We ran DFT (PBE) on wurtzite zinc monosulfide (uniaxial strain ∥ [0001]: -0.5%) and found that its average lateral strain is 0.120 %.